{"formula": "a 5-atom Bi cluster on Ru(0001), with a quarter layer of O in hcp hollows (2×2)", "case": "lowest form found, unreacted with the surface", "xc": "RPBE", "remark": "the same calculation in r2SCAN+rVV10 missed its lab check; a larger cell may hold a lower, longer shape", "binding energy per atom relative to isolated adatoms (positive = bound) [eV]": -0.33, "energy cost of splitting off one atom as an isolated adatom [eV]": -0.67, "binding energy per atom relative to free atoms (positive = bound) [eV]": 2.68, "E_frag (3 + 2 atoms, fragments adsorbed) [eV]": -1.03}
{"formula": "Mo_4 on bare Si(100)-p(2×2) with tilted (buckled) dimers", "case": "putative global minimum, unreacted with the surface", "xc": "r2SCAN+rVV10", "remark": "this method missed its lab check; an atom lies within the surface; a much lower form may have been missed; rests on an intact structure that is metastable against reacting with the surface", "binding energy per atom relative to isolated adatoms (positive = bound) [eV]": 0.64, "energy per metal atom referenced to the bulk phase of the metal [eV]": 1.25, "binding energy per atom relative to free atoms (positive = bound) [eV]": 4.73, "E_frag (2 + 2 atoms, fragments adsorbed) [eV]": 0.70}
{"formula": "Ta_6 on clean TiN(100)", "case": "putative global minimum, unreacted with the surface", "xc": "PBEsol", "remark": "the same calculation in r2SCAN+rVV10 missed its lab check; a larger cell may hold a lower, longer shape", "binding energy per atom relative to isolated adatoms (positive = bound) [eV]": 2.50, "energy cost of splitting off one atom as an isolated adatom [eV]": 3.55, "energy per metal atom referenced to the bulk phase of the metal [eV]": 1.70, "binding energy per atom relative to free atoms (positive = bound) [eV]": 7.23, "E_frag (4 + 2 atoms, fragments adsorbed) [eV]": 2.79, "E_frag (3 + 3 atoms, fragments adsorbed) [eV]": 4.63}
{"formula": "Mn_5 cluster supported on a WSe2 monolayer", "case": "putative global minimum, unreacted with the surface", "xc": "r2SCAN+rVV10", "remark": "this method missed its lab check", "binding energy per atom relative to isolated adatoms (positive = bound) [eV]": 1.02, "energy cost of splitting off one atom as an isolated adatom [eV]": 1.50, "binding energy per atom relative to free atoms (positive = bound) [eV]": 1.54, "E_frag (3 + 2 atoms, fragments adsorbed) [eV]": 1.92}
{"formula": "platinum cluster containing 6 atoms, supported on tungsten(110)", "case": "putative global minimum, unreacted with the surface", "xc": "RPBE", "remark": "the same calculation in r2SCAN+rVV10 missed its lab check", "binding energy per atom relative to isolated adatoms (positive = bound) [eV]": 0.08, "energy cost of splitting off one atom as an isolated adatom [eV]": 0.12, "energy per metal atom referenced to the bulk phase of the metal [eV]": -1.13, "binding energy per atom relative to free atoms (positive = bound) [eV]": 5.96, "E_frag (4 + 2 atoms, fragments adsorbed) [eV]": 0.32, "E_frag (3 + 3 atoms, fragments adsorbed) [eV]": 0.33}
{"formula": "Al4 cluster adsorbed on the bare WC(0001) surface with W termination", "case": "putative global minimum, unreacted with the surface", "xc": "r2SCAN+rVV10", "remark": "this method missed its lab check; a larger cell may hold a lower, longer shape", "binding energy per atom relative to isolated adatoms (positive = bound) [eV]": 0.93, "energy cost of splitting off one atom as an isolated adatom [eV]": 1.07, "energy per metal atom referenced to the bulk phase of the metal [eV]": -0.59, "binding energy per atom relative to free atoms (positive = bound) [eV]": 4.33, "E_frag (2 + 2 atoms, fragments adsorbed) [eV]": 1.69}
{"formula": "supported Mo4 cluster on low-cristobalite SiO2(101) covered with OSiMe3 at 2.4 groups/nm² and OH at 2.4 groups/nm²", "case": "putative global minimum, unreacted with the surface", "xc": "rev-vdW-DF2", "remark": "the same calculation in r2SCAN+rVV10 missed its lab check; an atom lies within the surface; may include a change of the surface itself; rests on an intact structure that is metastable against reacting with the surface; a cluster reacted with the surface in this method; the flat form may be barely stable, or a saddle; the flat form isn't level", "binding energy per atom relative to isolated adatoms (positive = bound) [eV]": 2.87}
{"formula": "supported W_3 cluster on θ-TaN(0001) terminated by a complete NH layer at the next N positions", "case": "putative global minimum, unreacted with the surface", "xc": "PBEsol", "remark": "the same calculation in r2SCAN+rVV10 missed its lab check; rests on an intact structure that is metastable against reacting with the surface; an idealized termination", "binding energy per atom relative to isolated adatoms (positive = bound) [eV]": 0.80, "energy cost of splitting off one atom as an isolated adatom [eV]": 1.75, "energy per metal atom referenced to the bulk phase of the metal [eV]": 3.26, "binding energy per atom relative to free atoms (positive = bound) [eV]": 5.89}
{"formula": "supported Mo_5 cluster on bare β-phase Mo2N(001)", "case": "putative global minimum, unreacted with the surface", "xc": "r2SCAN+rVV10", "remark": "this method missed its lab check; the slab's magnetism may be an artefact", "binding energy per atom relative to isolated adatoms (positive = bound) [eV]": 0.94, "energy cost of splitting off one atom as an isolated adatom [eV]": 1.03, "energy per metal atom referenced to the bulk phase of the metal [eV]": 1.45, "binding energy per atom relative to free atoms (positive = bound) [eV]": 4.54}
{"formula": "a 5-atom Mo cluster on β-Si3N4(10-10) with 4.5 NH2 and 4.5 NH per nm²", "case": "lowest form found, unreacted with the surface", "xc": "rev-vdW-DF2", "remark": "the same calculation in r2SCAN+rVV10 missed its lab check; may include a change of the surface itself; rests on an intact structure that is metastable against reacting with the surface", "binding energy per atom relative to isolated adatoms (positive = bound) [eV]": 3.30, "energy cost of splitting off one atom as an isolated adatom [eV]": 4.22}
{"formula": "Al_3/hydroxylated α-Al2O3(0001) with 15.3 μ-OH per nm²", "case": "putative global minimum, unreacted with the surface", "xc": "PBEsol", "remark": "the same calculation in r2SCAN+rVV10 missed its lab check; may include a change of the surface itself; rests on an intact structure that is metastable against reacting with the surface", "binding energy per atom relative to isolated adatoms (positive = bound) [eV]": 0.92, "energy cost of splitting off one atom as an isolated adatom [eV]": 2.11, "energy per metal atom referenced to the bulk phase of the metal [eV]": 1.58, "binding energy per atom relative to free atoms (positive = bound) [eV]": 2.23}
{"formula": "cobalt cluster containing 2 atoms, supported on molybdenum(110)", "case": "putative global minimum, unreacted with the surface", "xc": "RPBE", "remark": "the same calculation in r2SCAN+rVV10 missed its lab check; its magnetic state differs between methods", "binding energy per atom relative to isolated adatoms (positive = bound) [eV]": 0.08, "energy cost of splitting off one atom as an isolated adatom [eV]": 0.16, "energy per metal atom referenced to the bulk phase of the metal [eV]": 0.32, "binding energy per atom relative to free atoms (positive = bound) [eV]": 4.03}